Simulation summary

* intermetallic MgAgIn (F-43m, no. 216): DFT-LDA min. optical phonon freq. at Γ (imag. as negative) 140.6 cm-1
* yttrium nickel boride (YNiB2) (Amm2, no. 38), uniaxial [100] strain of +2.25%, laterally clamped: HSEsol min. optical phonon freq. at Γ (imag. as negative) 137.9 cm-1
* rocksalt CTi (Fm-3m, no. 225), +0.75% axial strain in the [001] direction: DFT-LDA min. optical phonon freq. at Γ (imag. as negative) 534.0 cm-1
* barium zirconium titanium selenide (Ba2ZrTiSe6) (Fm-3m, no. 225): DFT (PBEsol) min. optical phonon freq. at Γ (imag. as negative) -59.21 cm-1
* Zr3Pt4As4 (I-42m): r2SCAN meta-GGA min. optical phonon freq. at Γ (imag. as negative) 82.66 cm-1, direction-averaged lattice contribution to the thermal conductivity at 300 K 4.987 W/m·K, phonon thermal conductivity perpendicular to the c-axis at 300 K 5.153 W/m·K, lattice thermal conductivity κL along c at 300 K 4.656 W/m·K, average κL at 300 K (isotopically pure) 5.008 W/m·K
* WRh4 (I4/m): DFT (PBEsol) min. optical phonon freq. at Γ (imag. as negative) 140.3 cm-1
* TaNi5 (Cmmm), on the lattice of VNi5: DFT (PBEsol) min. optical phonon freq. at Γ (imag. as negative) 169.8 cm-1
* F6SbTl (C2/m, no. 12), +1% isotropic strain within the (001) plane: DFT (PBEsol) min. optical phonon freq. at Γ (imag. as negative) 21.37 cm-1, average electronic part of the relative permittivity 2.248, orientationally averaged refractive index in the long-wavelength limit 1.499